DFT results

According to optB86b-vdW, the Ca-Y-Au-Li compound CaYAu$_2$Li$_2$ (Cm, monoclinic) has an electronic DOS in a window of about ±0.4 eV centered on the Fermi energy of 0.611 states/eV per atom. According to LAK, the Ta-V-Ir compound TaVIr$_{10}$ (C2/m, monoclinic) has an electronic DOS in a window of about ±0.4 eV centered on the Fermi energy of 0.635 states/eV per atom. At the hybrid DFT (HSE06) level, the magnesium copper cadmium selenide MgCuCd$_2$Se$_4$ (I$\bar{4}$2m, tetragonal) shows an electronic DOS in a window of about ±0.4 eV centered on the Fermi energy of 0.435 states/eV per atom. According to AM05, NiGe (Pm-3m) has an electronic DOS in a window of about ±0.4 eV centered on the Fermi energy of 0.507 states/eV per atom.